{"formula": "YScO3", "sg": "P63/mmc", "case": "(10-12) surface, ending in half a plane of O over ScO", "xc": "r2SCAN", "calculated surface band gap [eV]": 3.40}